First-principles data

PBE run on SnGa2Ni2 [P3m1] finished: average volume per atom = 15.7 Å3/atom
r²SCAN+U run on SnRb2F6 [Fm-3m] finished: net spin moment = 0.00 Bohr magnetons per atom